We ran ωB97M-V//ωB97X-D3(BJ) on gaseous SiH(NEt2)2 (name: bis(diethylamido)hydridosilicon) and found that its energy of the optimised cation relative to the vertically ionised molecule is -1.42 eV and its E(anion//anion) − E(anion//neutral) is -0.77 eV.

When gaseous RuCpCl(CO) (name: carbonylchloro(cyclopentadienyl)ruthenium) is calculated with ωB97M-V//ωB97X-D3(BJ), the energy of the optimised cation relative to the vertically ionised molecule is -0.30 eV and the E(anion//anion) − E(anion//neutral) is -0.32 eV.

We ran ωB97M-V//ωB97X-D3(BJ) on gaseous CH2SiMe3 (name: trimethylsilylmethyl radical) and found that its ΔE for cation relaxation from the neutral equilibrium structure to a rearranged structure is -2.42 eV and its E(anion//anion) − E(anion//neutral) is -0.28 eV.

When gaseous RhF6 (name: rhodium hexafluoride) is calculated with ωB97M-V//ωB97X-D3(BJ) (remark: spin-contaminated), the ΔE for relaxation of the cation from the neutral geometry to a weakly bound fragment complex is -1.27 eV.

When gaseous MoO2ClBr (name: bromochlorodioxomolybdenum) is calculated with ωB97M-V//ωB97X-D3(BJ), the energy of the optimised cation relative to the vertically ionised molecule is -0.31 eV and the E(anion//anion) − E(anion//neutral) is -0.61 eV.

When gaseous Ge(OH) (name: hydroxogermanium) is calculated with ωB97M-V//ωB97X-D3(BJ), the energy of the optimised cation relative to the vertically ionised molecule is -0.26 eV and the E(anion//anion) − E(anion//neutral) is -0.11 eV.

We ran ωB97M-V//ωB97X-D3(BJ) on gaseous PhPO3H2 (name: phenylphosphonic acid) and found that its energy of the optimised cation relative to the vertically ionised molecule is -0.24 eV.

We ran ωB97M-V//ωB97X-D3(BJ) on gaseous AsOCl3 (name: trichlorooxoarsenic) and found that its energy of the optimised cation relative to the vertically ionised molecule is -0.72 eV and its E(anion//anion) − E(anion//neutral) is -1.34 eV.

When gaseous OsS (name: osmium monosulfide) is calculated with ωB97M-V//ωB97X-D3(BJ) (remark: a ground state's spin is unsure), the energy of the optimised cation relative to the vertically ionised molecule is 0.00 eV.

We ran ωB97M-V//ωB97X-D3(BJ) on gaseous AlH2(OH) (name: dihydrido(hydroxo)aluminium) and found that its energy of the optimised cation relative to the vertically ionised molecule is -0.55 eV.

When gaseous Pt(CO)2(SMe2) (name: dicarbonyl(dimethyl sulfide)platinum) is calculated with ωB97M-V//ωB97X-D3(BJ), the energy of the optimised cation relative to the vertically ionised molecule is -0.87 eV and the E(anion//anion) − E(anion//neutral) is -0.12 eV.

We ran ωB97M-V//ωB97X-D3(BJ) on gaseous SeMe(NHMe) (name: methyl(methylamido)selenium) and found that its energy of the optimised cation relative to the vertically ionised molecule is -0.94 eV.

We ran ωB97M-V//ωB97X-D3(BJ) on gaseous AlMe2 (name: dimethylaluminium) and found that its energy of the optimised cation relative to the vertically ionised molecule is -0.90 eV and its E(anion//anion) − E(anion//neutral) is -0.25 eV.

When gaseous WF4(OH) (name: tetrafluoro(hydroxo)tungsten) is calculated with ωB97M-V//ωB97X-D3(BJ), the energy of the optimised cation relative to the vertically ionised molecule is -0.71 eV.

When gaseous InMe(NHMe) (name: methyl(methylamido)indium) is calculated with ωB97M-V//ωB97X-D3(BJ), the energy of the optimised cation relative to the vertically ionised molecule is -1.19 eV and the E(anion//anion) − E(anion//neutral) is -0.39 eV.

When gaseous CrF5 (name: chromium pentafluoride) is calculated with ωB97M-V//ωB97X-D3(BJ) (remark: a ground state's spin is unsure; spin-contaminated), the ΔE for relaxation of the cation from the neutral geometry to a weakly bound fragment complex is -0.16 eV.

We ran ωB97M-V//ωB97X-D3(BJ) on gaseous SiI3 (name: triiodosilyl radical) and found that its energy of the optimised cation relative to the vertically ionised molecule is -0.88 eV and its E(anion//anion) − E(anion//neutral) is -0.91 eV.

We ran ωB97M-V//ωB97X-D3(BJ) on gaseous CHClI2 (name: chlorodiiodomethane) and found that its ΔE for cation relaxation from the neutral equilibrium structure to a rearranged structure is -0.33 eV and its energy of the optimised anion (weakly bound fragments) relative to the anion at the neutral geometry is -0.93 eV.

When gaseous SeBr(NH2) (name: amidobromoselenium) is calculated with ωB97M-V//ωB97X-D3(BJ), the energy of the optimised cation relative to the vertically ionised molecule is -0.36 eV and the energy of the optimised anion (weakly bound fragments) relative to the anion at the neutral geometry is -1.62 eV.

We ran ωB97M-V//ωB97X-D3(BJ) on gaseous GaCl3(PMe3) (name: trichloro(trimethylphosphine)gallium) and found that its energy of the optimised cation relative to the vertically ionised molecule is -0.80 eV.

When gaseous Re(O)H (name: hydridooxorhenium) is calculated with ωB97M-V//ωB97X-D3(BJ) (remark: a ground state's spin is unsure), the energy of the optimised cation relative to the vertically ionised molecule is -0.15 eV and the E(anion//anion) − E(anion//neutral) is -0.13 eV.

When gaseous Si(NH2)(OMe)2 (name: amidodimethoxosilicon) is calculated with ωB97M-V//ωB97X-D3(BJ), the energy of the optimised cation relative to the vertically ionised molecule is -1.82 eV and the E(anion//anion) − E(anion//neutral) is -0.82 eV.

We ran ωB97M-V//ωB97X-D3(BJ) on gaseous RuF (name: ruthenium monofluoride) and found that its energy of the optimised cation relative to the vertically ionised molecule is -0.11 eV.

We ran ωB97M-V//ωB97X-D3(BJ) on gaseous MgCp (name: (cyclopentadienyl)magnesium) and found that its energy of the optimised cation relative to the vertically ionised molecule is -0.18 eV and its E(anion//anion) − E(anion//neutral) is -0.21 eV.